Simulation summary

We ran DFT-PBEsol on a (100)-oriented surface of SSe5Sn5 in C2/m, monoclinic (12.2 Å thick film) and found that its WF is 5.13 eV.

When Fe5Ir in P4/mmm, tetragonal is calculated with DFT-PBEsol, the E_f is 0.01 eV atom⁻¹.

When a neutral missing Te atom (V_Te) (site 4 of 7) in GeSb3ScTe7 in P3m1, trigonal (36-atom supercell) is calculated with DFT-HSE06, the theoretical largest energy gap near the Fermi level is 0.740 eV and the theoretical ε(lowest unoccupied) − ε(highest occupied) is 0.740 eV.

When a neutral Mn antisite on the Co site (Mn_Co) (next to 4 B, 7 Co and 4 Mn) in B2Co3Mn in Fmm2, orthorhombic (supercell size: 36 atoms, reference: pure elements) is calculated with DFT-HSE06 (remark: doubtful: it includes the strain energy of another functional's geometry), the energy of formation is 0.61 eV.

We ran MACE-MPA-0 (machine-learned potential) on BiO8TaY2 in I-4m2, tetragonal and found that its arithmetic mean of the Voigt and Reuss shear moduli is 31.55 GPa, its polycrystalline Young's modulus (Hill) is 86.80 GPa, its highest Gamma-point phonon wavenumber of the calculated cell is 860.9 cm⁻¹, its enthalpy of mixing ΔH_mix from the I41/amd end members YBiO4 and YTaO4 is 4.323 meV/atom, its ν_VRH is 0.376 and its polycrystalline longitudinal sound velocity is 5.088 km/s.

We ran rMS-RPBEl on a (11-20)-oriented surface of PdSe in R3m, rhombohedral (21.2 Å thick film) and found that its electronic density of states near the Fermi level (within about 0.2 eV) is 0.400 states/eV per atom.

We ran DFT-HSE06 on a (001) film of Mg2ZnO3 (about 13 Å thick ({100} on the underlying cubic axes)) and found that its theoretical bandgap energy is 3.13 eV.

When Pd substituting for Cu (site 3 of 3) in Y4CoCu3 in Pmm2 (1 in 12) is calculated with MACE-MPA-0 (machine-learned potential), the substitution energy is -1.38 eV.